Y5Si3 on Si(001), with segregated C
functional: r2SCAN with HSE06 band edges
remark: this method failed its lab check
E_c − E_F at the interface: 0.10 eV
E_F − E_v at the interface: 1.02 eV

Pm-3m NiAl(110) on P-4m2 AlInAs2(100) [zincblende (110)]
functional: r2SCAN+rVV10 with HSE06 band edges
remark: this method failed a lab check: a barrier's change between two metals on one substrate
E_c − E_F at the interface: 0.42 eV
E_F − E_v at the interface: 0.97 eV

AlP(110) with a Lu3Si5 overlayer
functional: r2SCAN with HSE06 band edges
remark: this method failed a lab check: a barrier's change between two contacts on one III–V crystal; this method failed a lab check: a barrier's change between two nitrides or other such compounds on Si or Ge
E_c − E_F at the interface: 0.57 eV
E_F − E_v at the interface: 1.69 eV

YRh on 6H-SiC(000-1)
functional: r2SCAN with HSE06 band edges
remark: this method failed its lab check
E_c − E_F at the interface: 1.36 eV
E_F − E_v at the interface: 1.55 eV

Nb3Te(110) [Pm-3n]/Dy2O3(110) [Ia-3] interface
functional: r2SCAN+rVV10 with HSE06 band edges
remark: this method failed a lab check: a barrier's change between two metals on one substrate; 4f levels left out
E_c − E_F at the interface: 1.24 eV
E_F − E_v at the interface: 4.25 eV

MgEr on GaN(000-1)
functional: r2SCAN with HSE06 band edges
remark: this method failed its lab check; 4f levels left out
E_c − E_F at the interface: 0.75 eV
E_F − E_v at the interface: 2.40 eV

H_i at the Ti5Si3(0001)/Si(111) interface, 1.95×10¹⁴ per cm²
functional: DFT-r2SCAN
remark: an idealized interface; this method failed its lab check
barrier height for electrons (Φ_B,n): 0.46 eV
barrier height for hole injection from the contact: 0.32 eV

Si(001) with a Lu5Si3 overlayer, with segregated B
functional: r2SCAN with HSE06 band edges
remark: this method failed its lab check
E_c − E_F at the interface: 0.27 eV
E_F − E_v at the interface: 0.85 eV

AlGaN2(0001) with a TiCr2 overlayer
functional: r2SCAN with HSE06 band edges
remark: this method failed its lab check
E_c − E_F at the interface: 1.08 eV
E_F − E_v at the interface: 3.10 eV

TiSi(101)/Si(001) junction with Ni replacing Ti at the interface, 1.69×10¹⁴ per cm²
functional: DFT-HSE06
remark: another sort of site lies lower; a lone dopant may differ; an idealized interface; the same calculation in r2SCAN failed its lab check
barrier height for electrons (Φ_B,n): 0.72 eV
barrier height for hole injection from the contact: 0.44 eV

HfIr3(100) [Pm-3m]/Ag2ZnSnS4(001) [I-42m] interface
functional: r2SCAN+rVV10 with HSE06 band edges
remark: this method failed a lab check: a barrier's change between two metals on one substrate
E_c − E_F at the interface: -0.01 eV
E_F − E_v at the interface: 1.34 eV

AlN(0001) with an YSn3 overlayer
functional: r2SCAN with HSE06 band edges
remark: this method failed its lab check
E_c − E_F at the interface: 2.27 eV
E_F − E_v at the interface: 3.34 eV

H-terminated diamond(110) with a Hf2Cu overlayer
functional: r2SCAN with HSE06 band edges
remark: this method failed its lab check
E_c − E_F at the interface: 4.84 eV
E_F − E_v at the interface: 0.46 eV

GaN(0001) with an YIr2 overlayer
functional: r2SCAN with HSE06 band edges
remark: this method failed its lab check
E_c − E_F at the interface: 1.56 eV
E_F − E_v at the interface: 1.59 eV

Cu(110) [Fm-3m]/Ta3I7(001) [Cmce] interface
functional: r2SCAN+rVV10 with HSE06 band edges
remark: this method failed a lab check: a barrier's change between two metals on one substrate
E_c − E_F at the interface: 0.52 eV
E_F − E_v at the interface: 0.72 eV

Zr2Ga on O-terminated diamond(001)
functional: r2SCAN with HSE06 band edges
remark: this method failed its lab check
E_c − E_F at the interface: 2.96 eV
E_F − E_v at the interface: 2.34 eV

RuSb on GaAs(001)
functional: r2SCAN with HSE06 band edges
remark: this method failed its lab check
E_c − E_F at the interface: 0.87 eV
E_F − E_v at the interface: 0.35 eV

Sr-terminated SrSnO3(010)–Ni(111) interface
functional: r2SCAN+rVV10 with HSE06 band edges
E_c − E_F at the interface: 0.50 eV

Si(110) with an YAs overlayer
functional: r2SCAN with HSE06 band edges
remark: this method failed its lab check
E_c − E_F at the interface: 0.45 eV
E_F − E_v at the interface: 0.67 eV

Mo3Si(111) [Pm-3n]/InSe(0001) [P-6m2] interface
functional: r2SCAN+rVV10 with HSE06 band edges
remark: this method failed a lab check: a barrier's change between two metals on one substrate
E_c − E_F at the interface: -0.29 eV
E_F − E_v at the interface: 1.39 eV

diamond(110) with a HfSi2 overlayer
functional: r2SCAN with HSE06 band edges
remark: this method failed its lab check
E_c − E_F at the interface: 4.50 eV
E_F − E_v at the interface: 0.80 eV

AuSn(10-10) [P6_3/mmc]/CdS(110) [F-43m] interface
functional: r2SCAN+rVV10 with HSE06 band edges
remark: this method failed a lab check: a barrier's change between two metals on one substrate
E_c − E_F at the interface: 0.41 eV
E_F − E_v at the interface: 1.70 eV

baddeleyite-structured HfO2(001)–NiAl(110) interface
functional: r2SCAN+rVV10 with HSE06 band edges
E_c − E_F at the interface: 1.65 eV

TiSi2(021) [Cmcm]/Si(110) [Fd-3m] interface
functional: r2SCAN+rVV10 with HSE06 band edges
remark: this method failed a lab check: a barrier's change between two metals on one substrate
E_c − E_F at the interface: 0.41 eV
E_F − E_v at the interface: 0.71 eV
measured: TiSi2 on Si: Schottky barrier for electrons = 0.58 eV, Schottky barrier for holes = 0.49 eV (p-type Si)

CoSi2(111) [Fm-3m]/Mg4Ta2O9(0001) [P-3c1] interface
functional: r2SCAN+rVV10 with HSE06 band edges
remark: this method failed a lab check: a barrier's change between two metals on one substrate
E_c − E_F at the interface: 3.81 eV
E_F − E_v at the interface: 2.08 eV

Zr3AlN(021) [Cmcm]/GeAsSe(001) [Pnna] interface
functional: r2SCAN+rVV10 with HSE06 band edges
remark: this method failed a lab check: a barrier's change between two metals on one substrate
E_c − E_F at the interface: 1.21 eV
E_F − E_v at the interface: 1.07 eV

RhBi2 on AlGaSb2(001)
functional: r2SCAN with HSE06 band edges
remark: this method failed its lab check
E_c − E_F at the interface: 0.59 eV
E_F − E_v at the interface: 0.26 eV

Cs(110) [Im-3m]/As2Se3(010) [P2_1/c] interface
functional: r2SCAN+rVV10 with HSE06 band edges
remark: this method failed a lab check: a barrier's change between two metals on one substrate
E_c − E_F at the interface: 0.90 eV
E_F − E_v at the interface: 1.07 eV

Mo(111) [Im-3m]/ZrMo2O8(20-1) [C2/c] interface
functional: r2SCAN+rVV10 with HSE06 band edges
remark: this method failed a lab check: a barrier's change between two metals on one substrate
E_c − E_F at the interface: 0.50 eV
E_F − E_v at the interface: 3.83 eV

I41md NbAs(101) on R-3 TiNb3O6(10-11)
functional: r2SCAN+rVV10 with HSE06 band edges
remark: this method failed a lab check: a barrier's change between two metals on one substrate
E_c − E_F at the interface: 0.60 eV
E_F − E_v at the interface: 0.75 eV

PrPt2(110) [Fd-3m]/ScPdSb(110) [F-43m] interface
functional: r2SCAN+rVV10 with HSE06 band edges
remark: this method failed a lab check: a barrier's change between two metals on one substrate; 4f levels left out
E_c − E_F at the interface: 0.49 eV
E_F − E_v at the interface: -0.09 eV

Si(001) with a Hf3Si2 overlayer, with segregated Ir
functional: r2SCAN with HSE06 band edges
remark: this method failed its lab check
E_c − E_F at the interface: 0.47 eV
E_F − E_v at the interface: 0.65 eV